Simulation summary

| crystal | symmetry | case | functional | remark | E_f [eV] |
|---|---|---|---|---|---|
| KCu2BiCl6 | R-3 | neutral K vacancy, 40-atom cell, from the pure elements | HSE06 | doubtful: it includes the strain energy of another functional's geometry | 4.4 |